{"formula": "BaGaPd₂", "sg": "Pmmn, no. 59", "xc": "r2SCAN", "formation energy [eV/atom]": -0.73}
{"formula": "InTi3N2", "sg": "P63/mmc", "case": "(10-10) surface", "xc": "RPBE", "adsorption energy of whole H2O in RPBE [eV]": -0.49}
{"formula": "ordered Ga₀.₅Al₀.₅Sb", "sg": "P4̄m2, no. 115", "xc": "DD-r2SCANH with spin-orbit coupling", "computed band gap [eV]": 0.85}
{"formula": "CaCu₄P₂ (111) surface", "sg": "P4₂/mnm, no. 136", "xc": "r2SCAN", "work function [eV]": 3.51}
{"formula": "RbTe₃YZn", "sg": "Cmcm, no. 63", "xc": "HSE06", "computed band gap [eV]": 2.17}
{"formula": "DySe₂ (111) surface", "sg": "P4/nmm, no. 129", "xc": "r2SCAN+rVV10", "surface energy [J/m2]": 0.64}
{"formula": "Tm4N3Se", "sg": "R-3m", "case": "(01-18) surface", "xc": "r2SCAN", "work function [eV]": 2.09}
{"formula": "Zn3AlAsS3", "sg": "R3m", "xc": "HSE06", "computed band gap [eV]": 2.18}